First-principles data

DFT-r2SCAN gives a neutral O vacancy in NiTl2OsO6 [Fm-3m] (40-atom cell) (remark: not the ground state) an average outward displacement of the defect's nearest neighbors of 0.127 Å and a greatest distance moved by any host atom of 0.187 Å.